r2SCAN predicts that monoclinic InAl3N2As2 in Cm (remark: without LO-TO splitting) has a maximum zone-center phonon frequency (no LO-TO splitting) of 520 cm⁻¹. PET-OMat-S (machine-learned potential) predicts that trigonal Cd2LaS3 in P-3m1 (remark: doubtful: it relaxed to a cell whose proportions differ from the given one's by over 8%) has a C11 of 54.87 GPa, a C12 of 30.81 GPa, a C13 of 30.77 GPa, a C33 of 56.21 GPa and a C44 of -3.46 GPa. PBEsol predicts that rhombohedral Cd3MgS2Se2 in R3m has a C13 of 38.87 GPa, a C33 of 87.12 GPa, a C44 of 14.06 GPa, a Voigt-Reuss-Hill Poisson ratio ν_VRH of 0.365, a polycrystalline longitudinal sound velocity of 4.051 km s⁻¹ and a S-wave velocity of the polycrystalline material of 1.869 km s⁻¹. PET-OMAD-S (machine-learned potential) predicts that hexagonal Ti4ZnInO2 in P-6m2 (under biaxial strain of -2.4% in the (10-10) plane) has a lowest Γ-point phonon frequency excluding acoustic modes (imaginary reported as negative) of 75.01 cm⁻¹. r2SCAN gives Nb3CN2 in Amm2 an EPC constant λ of 0.339 and an electronic mean free path at T = 300 K of 8.348 nm. PBEsol predicts that trigonal La4Y2O9 in P-3m1 has a formation energy of -3.5 eV per atom. r2SCAN+D3(BJ) predicts that trigonal InAl3P3As in P3m1 has a formation energy of -0.6 eV per atom. MACE-MPA-0 (machine-learned potential) predicts that tetragonal WZnAl2 in I4/mmm has a Voigt–Reuss–Hill shear modulus of 59.21 GPa, a Young's modulus (Voigt–Reuss–Hill average) of 156.9 GPa, a C11 of 173.9 GPa, a C12 of 165.3 GPa, a C13 of 80.89 GPa and a C33 of 352.5 GPa. BLYP gives BaAg2SiTeS2Se in Cm (remark: doubtful: this method may have relaxed the cell to another structure than the given one) a conduction-band effective mass of 0.18 m0. HSE12s gives orthorhombic BaSrAlGe in Amm2 an average volume per atom of 34 Å³/atom. vdW-DF-cx gives Na2Be2PAs in P-6m2 an average volume per atom of 18 Å³/atom. LDA predicts that trigonal KLiZnO2 in P3m1 has a conduction-band effective mass of 0.30 m0. HSEsol predicts that rhombohedral Na3MnH6 in R-3 (under biaxial strain of -2.4% in the (11-20) plane) has a lowest Γ-point phonon frequency excluding acoustic modes (imaginary reported as negative) of 92.69 cm⁻¹. optPBE-vdW predicts that monoclinic SnHgZn3S3Te2 in Cm has an average volume per atom of 27 Å³/atom. PBEsol predicts that SnHfF6 in Fm-3m has an average volume per atom of 21 Å³/atom. HSEsol predicts that tetragonal HfZrSn in P4/nmm has an average volume per atom of 22 Å³/atom. PBEsol gives orthorhombic Ta2ZrSi6 in C222 a Debye temperature from elastic constants of 569.6 K. HSE06 gives CdCN2 in C2/m a computed bandgap energy of 3.4 eV. HSE06 predicts that rhombohedral AuGeAs in R3m (using the AuSiAs cell parameters) has a computed minimum vertical band gap of 1.988 eV. PBEsol predicts that tetragonal Hf2Zn in I4/mmm has a density of states N(E) averaged over approximately E_F ± 0.2 eV of 0.750 states/eV per atom, an average electron speed at the Fermi level of 3.901 10⁵ m/s, an orientationally averaged unscreened plasma frequency of 4.329 eV, an intraband plasma energy for polarisation parallel to the basal plane of 4.709 eV, a c-axis Drude plasma frequency of 3.447 eV and a bulk resistivity × MFP, directional mean of 12.12 10⁻¹⁶ Ω m². r2SCAN gives tetragonal Be2SnSiP4 in I-4 a conduction-band effective mass of 0.33 m0. LDA gives In2SnGeAs2 in P1 a density of states N(E) averaged over approximately E_F ± 0.2 eV of 0.223 states/eV per atom. r2SCAN predicts that MgZnSn2As4 in I-4 (+2% biaxial strain in the (100) plane, other dimensions held) has a computed minimum vertical band gap of 0.399 eV. r2SCAN gives tetragonal Ba2CaAl in P4/mmm a basal-plane resistivity due to electron-phonon scattering at 300 K of 40.77 μΩ·cm, a ρ_c (phonon-limited, 300 K) of 98.23 μΩ·cm, an EPC constant λ of 0.351 and an electronic mean free path at T = 300 K of 5.631 nm. HSE06 gives rhombohedral silver gallium disulfide (AgGaS2) in R3m a computed bandgap energy of 1.6 eV. Experiment gives AgGaS2 (chalcopyrite, I-42d) a band gap of 2.64 eV. PBEsol gives orthorhombic Si4CGe3 in Amm2 a lowest Γ-point phonon frequency excluding acoustic modes (imaginary reported as negative) of 80.64 cm⁻¹. HSE12 gives orthorhombic Rh5Sn in Cmmm (remark: without LO-TO splitting) a maximum zone-center phonon frequency (no LO-TO splitting) of 236 cm⁻¹. HSE06 predicts that hexagonal Hf2InN in P6_3/mmc (remark: without LO-TO splitting) has a maximum zone-center phonon frequency (no LO-TO splitting) of 540 cm⁻¹. LDA predicts that orthorhombic FeCo2In2Ga2 in Fmmm (remark: doubtful: it includes the strain energy of another functional's geometry) has a mixing energy relative to FeCo2In4 and FeCo2Ga4 in the I4/mmm structure of 74.98 meV atom⁻¹. r2SCAN predicts that orthorhombic Rb2PdF3Br in Amm2 has a formation energy of -2.2 eV per atom. PET-OMat-S (machine-learned potential) gives rhombohedral MgZn4Se2Te3 in R3m (remark: without LO-TO splitting) a maximum zone-center phonon frequency (no LO-TO splitting) of 292 cm⁻¹. r2SCAN+SOC predicts that Al3GaSe6 in Cm has a formation energy of -0.9 eV per atom.